Crystal  Symmetry  Case  Method  Remark  Result
(110) TaVC<sub>2</sub> surface  P4/mmm, no. 123  film 4.3 angstroms in thickness  DFT (PBEsol)  -  average nearest-neighbor distance 2.057 Å; height difference between the highest and lowest nuclei in the film 2.181 Å; minimum atomic pair distance r<sub>min</sub> 2.009 Å
BaSn  Cmcm  (001) surface, 7.1 Å film  DFT (PBE)  -  average nearest-neighbor distance 3.296 Å; height difference between the highest and lowest nuclei in the film 4.857 Å; minimum atomic pair distance r<sub>min</sub> 2.927 Å
(10-10) MoSiC<sub>2</sub> surface  P6<sub>3</sub>mc, no. 186  film 5.4 angstroms in thickness  DFT (PBEsol)  -  average nearest-neighbor distance 1.860 Å; height difference between the highest and lowest nuclei in the film 4.236 Å; minimum atomic pair distance r<sub>min</sub> 1.811 Å
FeCoNi2  Pmmm  (110) surface, 4.0 Å film  DFT (PBEsol)  -  average nearest-neighbor distance 2.373 Å; height difference between the highest and lowest nuclei in the film 1.954 Å; minimum atomic pair distance r<sub>min</sub> 2.351 Å
(100) β-InGaO<sub>3</sub> surface  -  film 19.0 angstroms in thickness  DFT (PBEsol)  -  average nearest-neighbor distance 1.905 Å; height difference between the highest and lowest nuclei in the film 16.99 Å; minimum atomic pair distance r<sub>min</sub> 1.821 Å
(110) TaVRu<sub>2</sub> surface  P4/mmm, no. 123  film 8.3 angstroms in thickness  DFT (PBEsol)  -  average nearest-neighbor distance 2.558 Å; height difference between the highest and lowest nuclei in the film 6.349 Å; minimum atomic pair distance r<sub>min</sub> 2.460 Å
(110) TaNbC<sub>2</sub> surface  P4/mmm, no. 123  film 6.7 angstroms in thickness  DFT (PBEsol)  -  average nearest-neighbor distance 2.153 Å; height difference between the highest and lowest nuclei in the film 4.648 Å; minimum atomic pair distance r<sub>min</sub> 2.074 Å
(100) AuTlSe<sub>2</sub> surface  I-4m2, no. 119  film 5.5 angstroms in thickness  r2SCAN meta-GGA  -  average nearest-neighbor distance 2.614 Å; height difference between the highest and lowest nuclei in the film 5.347 Å; minimum atomic pair distance r<sub>min</sub> 2.317 Å
(100) AlNO<sub>4</sub> surface  I-4, no. 82  film 9.2 angstroms in thickness  DFT (PBE)  -  average nearest-neighbor distance 1.417 Å; height difference between the highest and lowest nuclei in the film 10.88 Å; minimum atomic pair distance r<sub>min</sub> 1.209 Å
(11-20) ZrNbCN surface  P3m1, no. 156  film 9.4 angstroms in thickness  DFT (PBEsol)  -  average nearest-neighbor distance 2.144 Å; height difference between the highest and lowest nuclei in the film 7.907 Å; minimum atomic pair distance r<sub>min</sub> 2.049 Å
(001) MoSi2-type Ti<sub>2</sub>Zn surface  -  film 5.4 angstroms in thickness  DFT (PBEsol)  -  average nearest-neighbor distance 2.688 Å; height difference between the highest and lowest nuclei in the film 3.367 Å; minimum atomic pair distance r<sub>min</sub> 2.688 Å
tungsten mononitride (WN)  P6<sub>3</sub>mc, no. 186  (11-20) slab, film 7.2 angstroms in thickness  DFT (PBEsol)  -  average nearest-neighbor distance 1.981 Å; height difference between the highest and lowest nuclei in the film 6.032 Å; minimum atomic pair distance r<sub>min</sub> 1.930 Å
(100) AgInBi surface  Imm2, no. 44  film 6.4 angstroms in thickness  DFT (PBEsol)  -  average nearest-neighbor distance 2.879 Å; height difference between the highest and lowest nuclei in the film 6.138 Å; minimum atomic pair distance r<sub>min</sub> 2.811 Å
(11-20) CdZnSSe surface  P3m1, no. 156  film 6.1 angstroms in thickness  DFT (PBEsol)  -  average nearest-neighbor distance 2.356 Å; height difference between the highest and lowest nuclei in the film 4.352 Å; minimum atomic pair distance r<sub>min</sub> 2.241 Å
(110) B2 NiMn surface  Pm-3m, no. 221  film 4.1 angstroms in thickness  DFT (PBEsol)  -  average nearest-neighbor distance 2.411 Å; height difference between the highest and lowest nuclei in the film 2.162 Å; minimum atomic pair distance r<sub>min</sub> 2.411 Å
(11-20) In<sub>2</sub>GaAs<sub>3</sub> surface  P3m1, no. 156  film 6.4 angstroms in thickness  DFT (PBE)  -  average nearest-neighbor distance 2.573 Å; height difference between the highest and lowest nuclei in the film 4.916 Å; minimum atomic pair distance r<sub>min</sub> 2.457 Å
(110) CsCl-type TaMo surface  -  film 9.0 angstroms in thickness  DFT (PBEsol)  -  average nearest-neighbor distance 2.708 Å; height difference between the highest and lowest nuclei in the film 6.703 Å; minimum atomic pair distance r<sub>min</sub> 2.691 Å
(010) W<sub>2</sub>MoGeSi<sub>5</sub> surface  Cm, no. 8  film 9.1 angstroms in thickness  DFT (PBEsol)  -  average nearest-neighbor distance 2.531 Å; height difference between the highest and lowest nuclei in the film 7.331 Å; minimum atomic pair distance r<sub>min</sub> 2.480 Å
NiPt  C2/m  (100) surface, 8.7 Å film  DFT (PBE)  -  average nearest-neighbor distance 2.598 Å; height difference between the highest and lowest nuclei in the film 6.598 Å; minimum atomic pair distance r<sub>min</sub> 2.592 Å
(110) zincblende hafnium carbide surface  -  film 5.4 angstroms in thickness  DFT (PBE)  -  average nearest-neighbor distance 2.118 Å; height difference between the highest and lowest nuclei in the film 3.424 Å; minimum atomic pair distance r<sub>min</sub> 2.111 Å
ZnSiN2  P3m1  (11-20) surface, 4.6 Å film  r2SCAN meta-GGA  -  average nearest-neighbor distance 1.748 Å; height difference between the highest and lowest nuclei in the film 3.423 Å; minimum atomic pair distance r<sub>min</sub> 1.629 Å
CdI2-type hafnium disulfide  -  free-standing 2D crystal, 3 ML  PBE+D3(BJ)  -  average nearest-neighbor distance 2.537 Å; thickness between the outermost atoms 14.46 Å; average spacing between adjacent layers 5.772 Å
cobalt (Co)  Fm-3m, no. 225  (001) slab, film 12.3 angstroms in thickness  DFT (PBE)  -  average nearest-neighbor distance 2.461 Å; height difference between the highest and lowest nuclei in the film 10.46 Å; minimum atomic pair distance r<sub>min</sub> 2.441 Å
1T-titanium diselenide  -  free-standing 2D crystal, 2 ML  PBE+D3(BJ)  -  average nearest-neighbor distance 2.543 Å; thickness between the outermost atoms 9.073 Å; average spacing between adjacent layers 5.937 Å
(010) ZrTiSi<sub>4</sub> surface  Amm2, no. 38  film 7.2 angstroms in thickness  DFT (PBEsol)  -  average nearest-neighbor distance 2.489 Å; height difference between the highest and lowest nuclei in the film 5.935 Å; minimum atomic pair distance r<sub>min</sub> 2.375 Å
InAl4  I4/mmm  (110) surface, 4.2 Å film  DFT (PBE)  -  average nearest-neighbor distance 2.866 Å; height difference between the highest and lowest nuclei in the film 2.789 Å; minimum atomic pair distance r<sub>min</sub> 2.771 Å
(100) orthorhombic magnesium silicon nitride surface  -  film 5.3 angstroms in thickness  DFT (PBEsol)  -  average nearest-neighbor distance 1.745 Å; height difference between the highest and lowest nuclei in the film 3.509 Å; minimum atomic pair distance r<sub>min</sub> 1.652 Å
GeSb<sub>2</sub>S<sub>2</sub>Te<sub>2</sub>  R3m, no. 160  free-standing 2D crystal, 1-layer  rev-vdW-DF2  -  average nearest-neighbor distance 2.795 Å; thickness between the outermost atoms 10.40 Å; lattice parameter along the a axis 4.067 Å
hafnium oxide (HfO<sub>2</sub>)  Pca2<sub>1</sub>, no. 29  (100) slab, film 7.8 angstroms in thickness  DFT (PBEsol)  -  average nearest-neighbor distance 1.992 Å; height difference between the highest and lowest nuclei in the film 7.300 Å; minimum atomic pair distance r<sub>min</sub> 1.961 Å
distrontium cuprate (Sr<sub>2</sub>CuO<sub>3</sub>)  Immm, no. 71  (100) slab, film 5.3 angstroms in thickness  DFT (PBE)  -  average nearest-neighbor distance 2.086 Å; height difference between the highest and lowest nuclei in the film 3.738 Å; minimum atomic pair distance r<sub>min</sub> 1.971 Å
(010) marcasite-type copper diselenide surface  -  film 15.3 angstroms in thickness  DFT (PBEsol)  -  average nearest-neighbor distance 2.404 Å; height difference between the highest and lowest nuclei in the film 13.72 Å; minimum atomic pair distance r<sub>min</sub> 2.346 Å
(11-20) CrMoCN surface  P3m1, no. 156  film 5.6 angstroms in thickness  DFT (PBE)  doubtful  average nearest-neighbor distance 1.946 Å; height difference between the highest and lowest nuclei in the film 4.092 Å; minimum atomic pair distance r<sub>min</sub> 1.853 Å